Relaxed structures from a DFT study of N on Si's site at the C core of the 90° Shockley partial in SiC (F-43m)

They can include metastable forms and reference structures, such as a clean host or a free molecule. Learned potentials proposed many of the starting structures, and made any amorphous part.

The host after the guest has left (288 C and 288 Si atoms), relaxed in r2SCAN:
576
Lattice="15.0888 -15.1411 0.0158 16.9147 15.1411 -0.0209 0 0 12.3218" pbc="T T T"
C 15.718 -12.925 0.023
Si 17.466 -12.29 0.019
C 12.082 -10.383 0.018
C 17.398 -10.406 0.009
Si 13.859 -9.761 0.014
C 8.453 -7.871 0.02
C 13.832 -7.87 0.008
Si 10.251 -7.225 0.006
Si 6.6 -4.697 0.015
C 6.522 -2.806 0.01
Si 2.87 -2.199 0.021
Si 29.521 -2.201 0.029
C 2.615 -0.311 0.043
C 29.308 -0.306 0.021
Si 0.812 0.324 0.023
Si 6.053 0.356 0.021
Si 27.511 0.36 0.004
C 27.318 2.24 0.004
Si 23.628 2.709 0.04
Si 29.087 2.866 0
C 23.592 4.649 0.036
C 18.165 4.73 -0.008
C 12.871 4.772 -0.004
Si 19.965 5.343 -0.001
Si 25.383 5.348 0.011
Si 14.632 5.388 -0.006
C 19.974 7.244 0.001
C 14.633 7.269 0.002
Si 11.097 7.866 0.012
Si 16.399 7.895 -0.002
Si 21.764 7.876 0.009
C 11.059 9.739 0.039
C 16.355 9.784 0.003
C 21.733 9.781 0.001
Si 12.793 10.407 0.024
Si 18.122 10.41 0
C 18.022 12.299 -0.001
C 27.781 -2.83 0.055
Si 24.369 -2.497 0.092
Si 10.917 0.504 0.132
Si 23.914 -0.394 0.733
Si 8.818 0.504 1.163
C 9.408 -2.73 1.448
C 22.174 -0.507 1.376
C 20.036 -10.377 1.529
Si 16.517 -9.772 1.55
C 16.491 -7.888 1.544
C 21.775 -7.896 1.529
Si 18.258 -7.265 1.538
Si 23.546 -7.302 1.543
Si 12.946 -7.232 1.55
C 23.529 -5.454 1.546
C 18.273 -5.388 1.533
C 12.97 -5.337 1.545
Si 20.043 -4.792 1.529
Si 9.367 -4.656 1.51
Si 14.772 -4.722 1.54
C 20.103 -2.916 1.513
C 14.875 -2.831 1.538
Si 21.87 -2.375 1.509
Si 16.691 -2.205 1.526
Si 11.337 -2.146 1.522
C 16.943 -0.319 1.512
Si 13.503 0.334 1.549
Si 18.777 0.297 1.481
Si 30.18 0.337 1.549
C 3.267 2.224 1.541
C 13.655 2.226 1.53
C 18.989 2.188 1.51
C 8.456 2.317 1.463
Si 20.839 2.777 1.511
Si 4.99 2.896 1.519
Si 10.207 2.948 1.518
Si 15.434 2.856 1.528
C 15.501 4.745 1.532
C 20.872 4.687 1.53
C 10.225 4.796 1.53
Si 6.703 5.391 1.503
Si 11.992 5.39 1.534
Si 17.282 5.369 1.531
C 22.681 7.232 1.548
C 11.986 7.255 1.544
C 17.292 7.262 1.537
Si 13.741 7.894 1.541
Si 19.074 7.886 1.538
C 13.698 9.778 1.548
C 19.039 9.784 1.54
Si 15.451 10.412 1.542
Si 20.82 10.425 1.54
C 15.352 12.302 1.54
Si 17.099 12.937 1.537
C 16.887 14.829 1.536
C 13.072 -12.91 1.569
Si 14.834 -12.285 1.565
C 14.753 -10.397 1.556
Si 11.181 -9.753 1.562
C 11.152 -7.853 1.551
Si 7.552 -7.231 1.563
C 7.551 -5.298 1.551
Si 25.269 -4.806 1.619
C 3.821 -2.818 1.563
Si 26.859 -2.186 1.595
Si 5.607 -2.148 1.573
C 5.338 -0.262 1.618
C 11.759 -0.295 1.582
C 26.575 -0.18 1.577
Si 3.483 0.339 1.573
C 25.184 0.503 1.582
C 24.744 2.008 1.633
Si 26.438 2.853 1.578
C 26.31 4.738 1.55
Si 22.684 5.298 1.563
C 25.199 -2.935 1.695
C 9.095 -0.277 2.891
Si 8.6 -2.103 3.021
C 19.606 -0.356 3.013
Si 21.46 0.221 2.962
C 21.753 2.106 3.041
Si 7.585 2.942 3.013
C 7.587 4.795 3.038
C 15.726 -12.923 3.106
Si 17.476 -12.288 3.101
C 12.087 -10.384 3.104
C 17.404 -10.405 3.09
Si 13.862 -9.76 3.097
Si 19.157 -9.768 3.08
C 8.453 -7.878 3.101
C 13.835 -7.87 3.089
C 19.132 -7.898 3.077
Si 15.615 -7.25 3.084
Si 20.895 -7.287 3.072
Si 10.246 -7.218 3.089
C 15.643 -5.362 3.079
C 20.892 -5.433 3.072
C 10.258 -5.294 3.073
Si 22.656 -4.854 3.082
Si 12.081 -4.695 3.085
Si 17.426 -4.74 3.074
Si 6.651 -4.64 3.096
C 22.636 -3.033 3.071
C 17.525 -2.852 3.065
C 12.162 -2.799 3.091
C 27.815 -2.843 3.094
C 6.643 -2.672 3.095
Si 2.863 -2.201 3.098
Si 14.021 -2.185 3.081
Si 19.319 -2.241 3.055
Si 29.542 -2.2 3.093
C 2.626 -0.31 3.098
C 14.299 -0.302 3.1
C 29.337 -0.305 3.079
Si 0.828 0.326 3.09
Si 10.868 0.35 3.085
Si 16.109 0.326 3.068
Si 27.536 0.361 3.107
C 11.022 2.24 3.052
C 16.298 2.215 3.062
C 27.333 2.24 3.126
C 5.829 2.345 3.071
Si 23.655 2.636 3.145
Si 18.107 2.836 3.051
Si 12.796 2.862 3.065
Si 29.096 2.867 3.102
C 23.604 4.611 3.092
C 12.851 4.744 3.072
C 18.171 4.732 3.064
Si 19.973 5.344 3.067
Si 25.383 5.337 3.093
Si 9.348 5.398 3.066
Si 14.621 5.374 3.071
C 9.34 7.25 3.073
C 14.625 7.259 3.077
C 19.984 7.254 3.074
Si 11.104 7.859 3.087
Si 16.394 7.89 3.076
Si 21.78 7.892 3.08
C 11.08 9.715 3.11
C 16.352 9.779 3.079
C 21.763 9.82 3.078
Si 12.806 10.4 3.085
Si 18.119 10.407 3.078
C 18.018 12.298 3.076
Si 6.016 0.495 3.221
Si 24.292 -2.295 3.308
C 23.743 -0.705 4.151
Si 8.11 0.507 4.251
C 22.247 -0.527 4.458
C 8.446 2.316 4.547
C 14.751 -10.401 4.639
C 20.037 -10.37 4.629
Si 11.168 -9.765 4.642
Si 16.517 -9.772 4.632
C 11.147 -7.861 4.629
C 16.492 -7.888 4.625
C 21.78 -7.889 4.612
Si 18.26 -7.262 4.618
Si 23.548 -7.287 4.627
Si 7.55 -7.233 4.638
Si 12.942 -7.239 4.627
C 18.277 -5.387 4.615
C 23.542 -5.434 4.63
C 7.549 -5.302 4.635
C 12.97 -5.345 4.62
Si 20.047 -4.784 4.611
Si 9.363 -4.659 4.625
Si 14.772 -4.726 4.618
C 20.103 -2.918 4.606
C 3.803 -2.837 4.631
C 14.879 -2.837 4.613
C 9.4 -2.732 4.619
Si 21.865 -2.353 4.606
Si 26.952 -2.253 4.647
Si 16.692 -2.206 4.604
Si 5.572 -2.149 4.633
Si 11.293 -2.149 4.646
C 26.75 -0.359 4.603
C 16.95 -0.32 4.593
Si 13.44 0.346 4.635
Si 18.766 0.301 4.56
Si 30.193 0.325 4.626
C 3.261 2.225 4.632
C 13.644 2.228 4.608
C 18.981 2.193 4.582
Si 20.824 2.788 4.578
Si 4.986 2.904 4.623
Si 10.201 2.901 4.591
Si 15.433 2.852 4.601
C 15.499 4.743 4.609
C 20.866 4.695 4.6
C 26.298 4.726 4.636
C 10.222 4.766 4.6
Si 22.678 5.302 4.62
Si 6.705 5.394 4.589
Si 11.987 5.378 4.614
Si 17.283 5.366 4.606
C 11.985 7.246 4.625
C 22.678 7.235 4.617
C 17.29 7.258 4.614
Si 13.741 7.886 4.618
Si 19.073 7.881 4.614
C 13.701 9.768 4.621
C 19.033 9.777 4.617
Si 15.452 10.408 4.621
Si 20.813 10.415 4.616
C 15.358 12.297 4.618
Si 17.105 12.934 4.619
C 16.91 14.828 4.616
C 13.075 -12.921 4.661
Si 14.835 -12.291 4.652
Si 25.299 -4.822 4.67
C 25.291 -2.985 4.715
C 5.163 -0.287 4.688
C 11.578 -0.266 4.687
Si 3.42 0.331 4.659
C 24.601 2.115 4.739
Si 26.373 2.826 4.665
Si 24.997 0.24 5.023
C 7.826 -0.287 5.962
Si 21.452 0.238 6.028
C 17.52 -2.85 6.148
Si 19.314 -2.232 6.134
Si 8.317 -2.138 6.094
C 14.297 -0.31 6.149
C 19.598 -0.347 6.087
Si 16.099 0.324 6.128
Si 27.569 0.27 6.148
C 21.698 2.142 6.115
C 16.292 2.214 6.139
C 5.881 2.25 6.147
C 11.08 2.347 6.146
Si 18.1 2.836 6.128
Si 7.595 2.929 6.099
Si 12.832 2.904 6.149
C 18.166 4.729 6.144
C 7.585 4.783 6.122
Si 19.967 5.341 6.145
Si 9.35 5.383 6.138
C 9.342 7.236 6.146
C 15.725 -12.926 6.193
Si 17.471 -12.287 6.184
C 12.066 -10.406 6.184
C 17.404 -10.4 6.173
Si 13.848 -9.772 6.178
Si 19.156 -9.748 6.162
C 8.447 -7.877 6.181
C 13.827 -7.878 6.17
C 19.139 -7.877 6.158
Si 15.61 -7.253 6.165
Si 20.908 -7.263 6.152
Si 10.244 -7.233 6.168
C 15.638 -5.364 6.16
C 20.922 -5.393 6.152
C 10.27 -5.323 6.152
Si 22.696 -4.794 6.167
Si 6.599 -4.696 6.174
Si 12.088 -4.71 6.16
Si 17.424 -4.739 6.153
C 22.743 -2.918 6.162
C 27.834 -2.899 6.187
C 6.521 -2.806 6.17
C 12.191 -2.819 6.155
Si 2.87 -2.2 6.184
Si 14.028 -2.193 6.152
C 2.62 -0.312 6.211
C 29.367 -0.327 6.166
Si 0.82 0.322 6.195
Si 6.052 0.356 6.183
C 27.286 2.168 6.198
Si 23.553 2.746 6.202
Si 29.061 2.839 6.181
C 23.562 4.674 6.176
C 12.872 4.771 6.154
Si 25.361 5.337 6.17
Si 14.633 5.388 6.152
C 19.973 7.243 6.154
C 14.632 7.269 6.159
Si 11.102 7.855 6.17
Si 16.399 7.894 6.157
Si 21.763 7.875 6.157
C 11.076 9.715 6.197
C 16.354 9.781 6.163
C 21.731 9.78 6.156
Si 12.814 10.372 6.169
Si 18.122 10.408 6.16
C 18.023 12.297 6.162
Si 14.461 12.918 6.167
Si 24.507 -2.283 6.271
Si 10.918 0.503 6.29
C 25.106 -0.48 6.823
Si 8.819 0.503 7.323
C 9.407 -2.73 7.608
C 26.593 -0.477 7.56
C 22.141 -0.396 7.604
Si 18.739 0.306 7.636
C 8.457 2.315 7.623
C 13.063 -12.929 7.734
Si 14.826 -12.294 7.728
C 14.746 -10.404 7.717
C 20.038 -10.375 7.69
Si 11.139 -9.796 7.721
Si 16.514 -9.773 7.711
C 11.133 -7.88 7.712
C 16.492 -7.887 7.704
C 21.777 -7.893 7.689
Si 18.262 -7.257 7.698
Si 23.547 -7.303 7.697
Si 7.548 -7.225 7.72
Si 12.932 -7.249 7.71
C 23.536 -5.459 7.701
C 18.284 -5.376 7.693
C 7.549 -5.295 7.71
C 12.962 -5.349 7.706
Si 20.058 -4.765 7.689
Si 9.366 -4.656 7.67
Si 14.765 -4.728 7.7
C 20.131 -2.881 7.678
C 3.821 -2.82 7.726
C 14.867 -2.835 7.698
Si 21.905 -2.29 7.678
Si 26.943 -2.321 7.737
Si 16.68 -2.206 7.684
Si 5.607 -2.149 7.735
Si 11.335 -2.147 7.682
C 11.759 -0.296 7.741
C 16.921 -0.319 7.672
Si 3.484 0.338 7.739
Si 13.503 0.333 7.706
Si 30.163 0.317 7.717
C 3.271 2.224 7.704
C 13.657 2.226 7.69
C 18.967 2.195 7.669
Si 26.274 2.733 7.725
Si 20.802 2.797 7.669
Si 4.992 2.897 7.681
Si 10.208 2.945 7.678
Si 15.437 2.855 7.686
C 15.502 4.745 7.692
C 20.857 4.703 7.69
C 26.252 4.673 7.708
C 10.227 4.792 7.689
Si 22.661 5.332 7.711
Si 6.703 5.393 7.662
Si 11.994 5.384 7.695
Si 17.285 5.368 7.689
C 11.989 7.246 7.707
C 17.292 7.261 7.698
C 22.672 7.252 7.704
Si 13.743 7.886 7.705
Si 19.075 7.884 7.697
C 13.701 9.765 7.716
C 19.038 9.782 7.702
Si 15.452 10.404 7.708
Si 20.82 10.422 7.7
C 15.355 12.29 7.711
Si 17.099 12.931 7.705
C 16.88 14.823 7.709
Si 25.278 -4.832 7.764
C 25.24 -2.99 7.838
C 5.338 -0.263 7.781
C 24.381 2.113 7.796
Si 23.882 0.235 7.985
C 9.096 -0.277 9.051
Si 21.318 0.249 9.136
C 17.402 -10.407 9.25
Si 19.155 -9.769 9.24
C 13.825 -7.883 9.248
C 19.13 -7.899 9.237
Si 15.608 -7.257 9.243
Si 20.893 -7.29 9.23
Si 10.24 -7.221 9.247
C 15.637 -5.367 9.237
C 20.891 -5.434 9.229
C 10.256 -5.296 9.232
Si 22.657 -4.87 9.228
Si 12.078 -4.698 9.245
Si 17.421 -4.741 9.231
C 22.653 -3.046 9.213
C 17.515 -2.853 9.223
Si 14.016 -2.187 9.242
Si 19.302 -2.236 9.211
Si 8.6 -2.103 9.182
C 19.524 -0.344 9.189
C 29.25 -0.325 9.229
Si 10.869 0.349 9.245
Si 16.096 0.326 9.231
Si 27.37 0.277 9.201
C 21.667 2.145 9.233
C 11.024 2.239 9.213
C 16.294 2.215 9.226
C 27.253 2.176 9.246
C 5.831 2.343 9.231
Si 18.099 2.839 9.219
Si 29.044 2.829 9.239
Si 7.586 2.939 9.172
Si 12.798 2.86 9.227
C 12.852 4.742 9.236
C 18.169 4.734 9.23
C 7.586 4.791 9.196
Si 25.36 5.343 9.248
Si 9.348 5.391 9.223
Si 14.622 5.373 9.236
Si 19.969 5.35 9.234
C 9.34 7.24 9.228
C 14.625 7.259 9.246
C 19.983 7.257 9.239
Si 11.104 7.848 9.249
Si 16.395 7.888 9.242
Si 21.777 7.897 9.246
C 16.35 9.778 9.248
C 21.763 9.822 9.241
Si 18.118 10.405 9.243
C 18.015 12.295 9.244
Si 14.439 12.927 9.248
C 15.726 -12.927 9.265
Si 17.474 -12.29 9.261
C 12.06 -10.413 9.259
Si 13.843 -9.777 9.254
C 8.446 -7.874 9.258
Si 6.652 -4.638 9.258
C 27.814 -2.88 9.297
C 12.159 -2.8 9.252
C 6.644 -2.672 9.257
Si 2.86 -2.203 9.262
C 2.619 -0.312 9.263
C 14.291 -0.303 9.262
Si 0.817 0.322 9.257
Si 23.531 2.786 9.302
C 23.552 4.697 9.273
C 11.078 9.7 9.272
Si 12.806 10.377 9.265
Si 24.325 -2.356 9.369
Si 6.018 0.493 9.382
C 23.781 -0.526 9.777
Si 8.112 0.506 10.412
C 22.263 -0.555 10.508
Si 21.862 -2.388 10.729
Si 18.726 0.308 10.736
C 8.447 2.315 10.708
Si 6.702 5.385 10.746
C 13.057 -12.924 10.799
Si 14.825 -12.296 10.8
C 14.745 -10.405 10.795
C 20.033 -10.376 10.789
Si 11.167 -9.76 10.797
Si 16.512 -9.777 10.789
C 11.148 -7.858 10.787
C 16.487 -7.892 10.784
C 21.774 -7.901 10.77
Si 18.254 -7.268 10.776
Si 23.544 -7.308 10.78
Si 7.55 -7.228 10.801
Si 12.941 -7.239 10.787
C 23.529 -5.463 10.78
C 18.269 -5.39 10.772
C 7.55 -5.299 10.797
C 12.97 -5.345 10.78
Si 20.039 -4.796 10.766
Si 25.278 -4.841 10.818
Si 9.364 -4.658 10.785
Si 14.771 -4.727 10.778
C 20.096 -2.92 10.751
C 3.804 -2.838 10.794
C 14.875 -2.838 10.774
C 9.4 -2.731 10.78
Si 16.685 -2.207 10.765
Si 26.9 -2.238 10.828
Si 5.572 -2.149 10.795
Si 11.293 -2.149 10.808
C 5.164 -0.288 10.849
C 11.577 -0.265 10.849
C 16.928 -0.32 10.764
C 26.627 -0.337 10.829
Si 3.42 0.33 10.818
Si 13.438 0.345 10.8
Si 30.133 0.323 10.777
C 3.261 2.222 10.791
C 13.644 2.227 10.773
C 18.965 2.197 10.764
C 24.578 2.198 10.817
Si 20.801 2.804 10.766
Si 26.364 2.848 10.793
Si 4.985 2.9 10.783
Si 10.202 2.901 10.753
Si 15.432 2.852 10.767
C 15.499 4.742 10.774
C 20.858 4.706 10.782
C 26.296 4.739 10.786
C 10.221 4.766 10.761
Si 22.667 5.326 10.809
Si 11.987 5.378 10.778
Si 17.283 5.366 10.772
C 11.982 7.248 10.792
C 22.675 7.248 10.795
C 17.291 7.258 10.779
Si 13.738 7.889 10.79
Si 19.073 7.882 10.781
C 13.693 9.774 10.806
C 19.035 9.776 10.781
Si 15.447 10.411 10.79
Si 20.814 10.415 10.78
C 15.343 12.303 10.794
Si 17.093 12.935 10.784
C 16.872 14.828 10.774
C 25.233 -2.986 10.854
Si 24.831 0.331 10.975
C 7.827 -0.287 12.123
Si 21.462 0.221 12.149
C 19.607 -0.357 12.229
Si 19.149 -9.76 12.321
C 19.124 -7.895 12.318
Si 15.613 -7.251 12.325
Si 20.889 -7.295 12.311
C 15.638 -5.362 12.32
C 20.883 -5.442 12.309
C 10.273 -5.318 12.312
Si 22.647 -4.882 12.316
Si 12.091 -4.706 12.321
Si 17.422 -4.743 12.313
C 22.634 -3.055 12.294
C 17.518 -2.853 12.305
C 12.192 -2.817 12.317
Si 14.03 -2.192 12.316
Si 19.311 -2.245 12.288
Si 8.318 -2.138 12.255
C 14.296 -0.309 12.316
Si 16.097 0.325 12.301
C 21.738 2.117 12.282
C 5.881 2.25 12.308
C 16.29 2.214 12.308
C 11.079 2.348 12.308
Si 18.097 2.838 12.304
Si 7.595 2.928 12.26
Si 12.831 2.905 12.312
C 7.585 4.782 12.283
Si 9.349 5.384 12.301
C 9.339 7.238 12.308
